According to PET-MAD-S 1.6 (machine-learned potential), In5YN6 [P31m] has a V/N of 16.0 Å^3/atom.

At the DFT (PBE) level, CaSrTi2O6 [Pmm2, No. 25] (-0.5% biaxial strain in the (001) plane) shows a V/N of 12.3 Å^3/atom.